Formula & Case & Method & Remark & Change in E$_{ads}$ with respect to the pristine surface (positive = less strongly bound) [eV] \\
\hline
Zn(C$_2$H$_5$)$_2$ adsorbed on Mo(110) already carrying 3.6 C$_2$H$_5$ adsorbates per square nanometre & simulation cell of 1.12 nm² in the surface plane & RPBE//rev-vdW-DF2 & the same calculation in rev-vdW-DF2 missed its lab check on clean surfaces; the layer rearranges into a higher form than its reference, and a lower one may exist; an adsorbed state may be short-lived; it may split as it lands & 1.00 \\
N$_2$ on ethylbenzene-modified Ru(0001) (1.3 ethylbenzene molecules nm⁻²) & 1.59 nm² cell, PhEt: ethylbenzene & rev-vdW-DF2 & this method missed its lab check on clean surfaces; the clean surface's cell may differ in width & 0.01 \\